First-principles data

With r2SCAN meta-GGA, we obtain for an O atom (bonded to 3 Ga; 3.92 Å from the defect) at interstitial H (charge -1; as a hydroxyl; nearest metals Ga at 2.3 Å, Ga at 2.5 Å, Ga at 2.7 Å, Ga at 2.8 Å and Ga at 3.0 Å) in am-Ga2O3 (remark: not checked against measurements; a learned potential made the glass; metals trap two of the electrons; includes a lasting rearrangement of the glass; without the cell's charged background, about 0.2 eV higher per unit of positive charge; with the core hole its sign may differ) an O 1s binding energy shift without final-state effects, relative to the O average in the defect-free film of -0.01 eV and an initial-state O 1s core-level binding energy shift relative to the same atom in the defect-free structure of -0.03 eV.
With r2SCAN meta-GGA, we obtain for O-deficient, La-doped monoclinic Hf0.75Zr0.25O2 (P21/c), 6.25% of cation sites holding La and 1.56% of O sites empty for charge neutrality (stress-free, one quasi-random Hf23Zr7La2O63 cell) (remark: not checked against measurements) an energy relative to the polar orthorhombic Pca2_1 phase of -28.9 meV per formula unit.
With LDA on r2SCAN+rVV10 geometries, we obtain for the Mo(110)/w-Al0.67Sc0.33N(0001)/Mo(110) capacitor in short circuit (8 cation planes thick, ordered alloy with zigzag chains of the rarer cation, bcc Mo strained to fit the film, abrupt single-domain model, with Pt in place of the metal of the electrode's first plane at its top interface, polarized toward the top interface) (remark: not checked against measurements; an electrode reconstructed) an n-type barrier-height shift at the top interface compared with the unmodified one of 0.18 eV.
With r2SCAN meta-GGA, we obtain for a phosphorus-for-oxygen substitution (P_O) in wurtzite ZnO (charge 0, Cs symmetry, local vibrational mode: the 2nd highest of 3, in a phonon gap) (remark: may depend on the cell's size and k-points) a KE(defect P)/KE(mode) of 0.53, a squared amplitude of the normalised mass-weighted eigenvector on a Zn atom 2.25 Å from the defect P, larger of 2 such values of 0.10, a kinetic energy fraction of the mode localized on the smaller contributor of the 2 Zn neighbors at 2.25 Å from the defect P of 0.07 and a vibration angle of the defect's P atom with respect to the c-axis of 78 deg.
Calculations on a C atom (bonded to 3 H and C) of intact adsorbed EtOH on hydroxyl-terminated alpha-Al2O3(0001) with 5.1 terminal and 5.1 bridging OH groups per square nanometer (coverage 0.73 per nm²) with PBEsol ΔSCF on r2SCAN+rVV10 geometries (remark: a bond of the surface opens) yield an EB(C 1s) (adsorbate-free surface E_vac = 0, calibrated to one experimental line) of 291.23 eV.
Calculations on the gas-phase reaction [Hf(SiH3)4]2 → 2 Hf(SiH3)4 with a collision-limit estimate on PBE0-D3(BJ) (remark: not checked against measurements) yield a log10 of the upper limit to the high-pressure-limit rate constant (s⁻¹) at 200 °C of -29.8, a log10 of the upper limit to the high-pressure-limit rate constant (s⁻¹) at 300 °C of -20.3 and a log10 of the upper limit to the high-pressure-limit rate constant (s⁻¹) at 400 °C of -13.6.
With r2SCAN on HSE06 geometries, we obtain for a complex of a calcium-for-hafnium substitution and a lithium interstitial defect (Ca_Hf–Li_i) in monoclinic HfO2 [No. 14] (charge 0, spin 1/2, about C1 symmetry, nucleus: Hf with 7 O at 2.05 to 2.20 Å, 3.52 Å from the atom with the most spin) (remark: this charge is never the stable one; the isotropic part lacks core polarization) a ¹⁷⁷Hf Fermi contact hyperfine interaction of -9.86 MHz and a ¹⁷⁷Hf anisotropic hyperfine parameter b (A∥ = a + 2b) of 0.39 MHz.
With PBEsol on HSE06 geometries, we obtain for a Si dangling bond (backed by three Si, a centre of the Pb family) with N in place of the Si (charge 0; 0.8 Å into the Si from the interface; nearest its centre are N at 0.0 Å, Si at 1.8 Å and Si at 1.8 Å) in a stack of Si(001)–Si4O5N2 interface (remark: atoms' shifts narrowly missed their lab check; one small model of the interface) a defect-induced Si 2p BE shift without final-state effects (one atom 1.8 Å from the defect center, lower signed value of the 2 site types there) of 0.65 eV, an initial-state ΔBE(Si 2p) due to the defect (single atom, higher ΔBE of 2 site types 1.8 Å from defect center) of 0.97 eV, an initial-state contribution to the defect-induced Si 2p binding-energy shift of an atom 1.9 Å from the defect's center of 0.97 eV, an initial-state contribution to the defect-induced N 1s binding-energy shift of an atom 2.8 Å from the defect's center of 0.19 eV, an initial-state contribution to the defect-induced N 1s binding-energy shift of an atom 3.0 Å from the defect's center of 0.11 eV and an initial-state contribution to the defect-induced N 1s binding-energy shift of an atom 3.1 Å from the defect's center of 0.07 eV.
With r2SCAN-D4/SMD//B3LYP-D4, we obtain for rupture of the Si-N bond of SiF3-N(SiH3)2 (cluster model of silicon nitride) in aqueous solution by H2O2 with its O-O bond kept (3 further explicit waters, etchant at 1 mol/L, a second alternative to the lowest path found, associative path) (remark: this method missed its lab check; ωB97M-V's Si-N barriers are far below those from measured etch rates) a ΔG‡(25 °C, largest rise from reactants or any earlier minimum) of 44.4 kJ mol⁻¹.
With RPBE-D3//r2SCAN+rVV10, we obtain for OH on alpha-cristobalite SiO2(101) bearing 4.9 surface Si-H bonds per nm² (coverage 0.61 per nm², intact) (remark: not checked against measurements; at best metastable, as a reacted form is lower in r2SCAN+rVV10) an Ead (negative values indicate attraction to the surface) of -0.14 eV.
Calculations on the reaction Ta-N + HCl → Ta-Cl + H-N of one molecule with one Ta-N bond in amorphous Ta3N5 (at one 2.04 Å bond picked as typical, with the attacked Ta bonded to 5 N, and the leaving N to 4 Ta at angles of 97°, 98° and 140° to the bond) with rev-vdW-DF2 on r2SCAN+rVV10 geometries (remark: the same calculation in r2SCAN+rVV10 missed its lab check on reaction energies; a learned potential made the glass; other bonds change too; the search is unsure in glasses with a metal; the molecule splits at another bond first; the attacked bond doesn't fully break) yield a ΔE_rxn (vs. free molecule + empty glass, negative = favourable) of 1.53 eV.
With rev-vdW-DF2, we obtain for an ordered monolayer of the alkyne C12H5F17 (R-C≡CH → RCC* + ½ H2, R = 1H,1H,2H,2H-perfluorodecyl) on unmodified tantalum (110) (remark: this kind of calculation missed its lab check) an energetically most favorable coverage on a per-molecule basis (out of 2.61, 3.26 and 3.72) of 3.26 molecules/nm².